{"formula": "TlLuSe₂", "sg": "R-3m", "xc": "PET-OMat-S (machine-learned potential)", "volume per atom [Å³/atom]": 28}